DFT results

Calculations on gaseous Mg(dmae)2 (dmae: 2-dimethylaminoethoxo) with PBE0-D3(BJ) yield a Mg-O bond distance, center to ligand of 1.881 Å, a Mg-N bond distance, center to ligand of 2.178 Å, an IAO net atomic charge on the central magnesium atom of 1.64 e and a net atomic charge of the central magnesium atom by Bader partitioning of 1.73 e.